Compound & Space group & System & Theory & Substitution energy [eV] \\
\hline
ordered ZnSe$_{0.75}$Te$_{0.25}$ & Amm2 & $\mathrm{Bi_{Te}}$, substituted fraction x = 1/4 & PET-OMAD-S (machine-learned potential) & 2.0 \\